bare Si(111), with adatoms and rest atoms (2×2), C atom (bonded to 3 H and N; one of 2 alike) of intact adsorbed SiMe3(NMe2), coverage 0.65 per nm² by HSE06 ΔSCF on r²SCAN+rVV10 geometries (remark: not checked against measurements; the real surface's full reconstruction is left out) => C 1s core-level shift relative to C bonded to 3 H and one N in gas-phase SiMe3(NMe2) 0.41 eV
β-Si3N4(0001) (6.0 OH/nm², 6.0 NH/nm²), C atom (bonded to 3 H and Ga; one of 3 alike) of intact adsorbed GaMe3, surface concentration Γ = 0.67 nm⁻² by r²SCAN ΔSCF on r²SCAN+rVV10 geometries (remark: not checked against measurements; the surface is metastable, as it has a lower form) => EB(C 1s) − EB(C 1s, C bonded to 3 H and Ga in gas-phase GaMe3) -0.78 eV, initial-state component of the C 1s core-level binding energy shift, referenced to C bonded to 3 H and Ga in isolated gas-phase GaMe3 0.14 eV, screening contribution to the C 1s CLS relative to gas-phase trimethylgallium (C bonded to 3 H and Ga) -0.92 eV
H:Si0.5Ge0.5(100)-(2×1) with both atoms of every dimer singly H-terminated, C atom (in C9H24HfN3; bonded to 3 H and N; one of 3 alike) of the adsorbed product of the step Si-H* + Hf(NEtMe)4 → Si-Hf(NEtMe)3* + HNEtMe, surface concentration Γ = 0.82 nm⁻² by HSE06 ΔSCF on r²SCAN+rVV10 geometries (remark: not checked against measurements; one random arrangement of the alloy; the product may have lower forms) => C 1s core-level shift (CLS) vs. C bonded to 3 H and N in gas-phase TEMAH, averaged over 4 such atoms -0.51 eV
amorphous SiO2 with 4.1 F per nm², C atom (bonded to 3 H and C) of intact adsorbed BuPO3H2, coverage 0.69 per nm² by HSE06 ΔSCF on r²SCAN+rVV10 geometries (remark: not checked against measurements; one small patch, and a learned potential made the glass; the surface is metastable, as it has a lower form) => core-level C 1s binding-energy shift (relative to C bonded to 3 H and C in gaseous BuPO3H2) 0.00 eV
nitrided SiO2 on the polar faces of 4H-SiC, C atom (bonded to 4 Si at 1.88 to 1.91 Å; 2.8 Å from the defect's centre; 1.3 Å into the 4H-SiC from the interface at the Si face (0001) of 4H-SiC) at interstitial H (charge 0; spin moment 1 μB; 1.5 Å into the amorphous SiO2 from the interface at the Si face (0001) of 4H-SiC) in a stack by HSE06 ΔSCF (remark: atoms' shifts narrowly missed their lab check; one small model of the interface; the mean of any spin-split line; includes a wider rearrangement of the stack; atoms move off their sites) => C 1s CLS vs. the same atom with the defect absent 1.48 eV
pristine monoclinic ZrO2(-111), C atom (bonded to H, N and 2 C; one of 2 alike) of intact adsorbed SiH3(NiPr2), surface concentration Γ = 0.75 nm⁻² by HSE06 ΔSCF on r²SCAN+rVV10 geometries (remark: not checked against measurements) => core-level C 1s binding-energy shift (relative to C bonded to H, N and 2 C in gaseous SiH3(NiPr2)) -1.09 eV
bare monoclinic HfO2(-111), C atom (bonded to O and Co, and to O of the surface) of intact adsorbed dicobalt hexacarbonyl tert-butylacetylene, coverage 0.76 per nm² by HSE06 ΔSCF on r²SCAN+rVV10 geometries (remark: not checked against measurements; at best metastable, as a reacted form is lower; less sure, as electrons probably drifted into a level that the hole pulls down) => core-level C 1s binding-energy shift (relative to C bonded to O and Co in gaseous CCTBA, a mean over 6 such atoms) -1.01 eV
Ru(0001) fully covered with fcc-site H, C atom (bonded to 3 H and N; one of 6 alike) of intact adsorbed Al(NMe2)3, surface concentration Γ = 0.99 nm⁻² by PBEsol ΔSCF on r²SCAN+rVV10 geometries (remark: not checked against measurements; a bond of the surface opens) => core-level C 1s binding-energy shift (relative to C bonded to 3 H and N in gaseous Al(NMe2)3, after adding the adsorbate-free surface's work function) -1.06 eV
hydroxylated (010) surface of β-Ga2O3 with OH densities of 5.8 nm⁻² (terminal) and 5.8 nm⁻² (bridging), C atom (in C6H6N; bonded to H and 2 C; one of 5 alike) of the adsorbed product of the step OH* + aniline → NHPh* + H2O, surface concentration Γ = 0.73 nm⁻² by r²SCAN ΔSCF on r²SCAN+rVV10 geometries (remark: not checked against measurements; the product may have lower forms) => core-level C 1s binding-energy shift (relative to C bonded to H and 2 C in gaseous aniline, C-C 1.39 to 1.40 Å) -1.17 eV, initial-state part of the C 1s shift (relative to C bonded to H and 2 C in gaseous aniline, C-C 1.39 to 1.40 Å) -0.06 eV, final-state (screening) part of the C 1s shift (relative to C bonded to H and 2 C in gaseous aniline, C-C 1.39 to 1.40 Å) -1.11 eV
RuAl(110) (clean surface), C atom (bonded to H, 2 C and Ru; C-C 1.42 to 1.43 Å, C-Ru 2.30 Å; one of 5 alike) of intact adsorbed RuCp2, surface concentration Γ = 1.00 nm⁻² by r²SCAN ΔSCF on r²SCAN+rVV10 geometries (remark: not checked against measurements; partly dissociated, with a bond stretched by over 18%; at best metastable, as a reacted form is lower) => vacuum-referenced C 1s binding-energy shift (work function of the adsorbate-free surface added) vs. C bonded to H, 2 C and Ru in gas-phase bis(cyclopentadienyl)ruthenium -0.70 eV, initial-state part of the C 1s shift (relative to C bonded to H, 2 C and Ru in gaseous RuCp2, after adding the adsorbate-free surface's work function) 1.67 eV, final-state (screening) part of the C 1s shift (relative to C bonded to H, 2 C and Ru in gaseous RuCp2, after adding the adsorbate-free surface's work function) -2.37 eV
4H-SiC, Cl–Mg defect pair (Cl_C–Mg_Si), 4H polytype, charge +1, on the C site with 4 Si at 1.89 Å and the Si site with 4 C at 1.89 to 1.90 Å, atom: C with 3 Si at 1.81 to 1.83 Å and 1 Mg at 2.01 Å, 2.0 Å from the defect by HSE06 ΔSCF on r²SCAN geometries (remark: such values missed their lab check) => C 1s core-level shift relative to the same site in the perfect crystal -0.93 eV, C 1s XPS chemical shift vs. the mean of all carbon sites in the defect-free crystal -0.90 eV
hydroxylated anatase TiO2(001) surface (4.7 terminal OH/nm²), C atom (bonded to 2 C and N) of intact adsorbed aniline, surface concentration Γ = 0.78 nm⁻² by PBEsol ΔSCF on r²SCAN+rVV10 geometries (remark: not checked against measurements; the real surface's full reconstruction is left out) => C 1s core-level shift (CLS) referenced to C bonded to N and 2 C atoms in gas-phase PhNH2 -0.09 eV